Computed values

At the PBE+D3 level, Al3P2As [Imm2, No. 44] shows an average volume per atom of 21.3 Å³/atom.

According to MACE-MPA-0 (machine-learned potential), Ge2SiN4 [I-42d, No. 122] (+1% biaxial strain in the (001) plane) has an average volume per atom of 11.2 Å³/atom.

At the PBEsol level, Co3NiSi8 [Cmmm, No. 65] shows an average volume per atom of 12.6 Å³/atom.

At the r2SCAN+rVV10 level, Sn8SiC [Imm2, No. 44] shows an average volume per atom of 29.0 Å³/atom.